Simulation summary

YbIr3B2 (P6/mmm); DFT-r2SCAN; density: 16.1 g/cm^3
monoclinic F₇GeTa (No. 4); r2SCAN+rVV10; density: 5.47 g/cm^3
La2RhAu3 (Pmm2); DFT-r2SCAN; density: 11.1 g/cm^3
orthorhombic InO₃Sc (No. 62); DFT-r2SCAN; density: 5.78 g/cm^3
tetragonal AuIr₃La₂Sn₄ (No. 115); DFT-r2SCAN; density: 11.2 g/cm^3
cubic Co₄GaHf (No. 216); DFT-r2SCAN; density: 10.3 g/cm^3
orthorhombic Ca₃Ga₈ (No. 71); DFT-r2SCAN; density: 4.81 g/cm^3
CeIrIn (P-62m); DFT-r2SCAN; density: 11.3 g/cm^3
orthorhombic F₃K₃N₃O₉Sb (No. 36); DFT-r2SCAN; density: 2.81 g/cm^3
cubic AuIrTi₆ (No. 200); DFT-r2SCAN; density: 8.72 g/cm^3
Ca2(SO4)2·H2O (C2); DFT-r2SCAN; density: 2.75 g/cm^3 [observed: density = 2.71 g/cm³ (bassanite, from X-ray cell)]
monoclinic Ag₂CrS₆Ti₂ (No. 12); DFT-r2SCAN; density: 4.36 g/cm^3
hexagonal CoNi₆Pt (No. 187); DFT-r2SCAN; density: 11.2 g/cm^3
tetragonal Ga₃La₂NiPd₄ (No. 115); DFT-r2SCAN; density: 8.46 g/cm^3
orthorhombic Cu₂Mn₂O₇ (No. 43); r2SCAN+U; density: 4.50 g/cm^3
hexagonal NiZn₃Zr₂ (No. 194); DFT-r2SCAN; density: 7.65 g/cm^3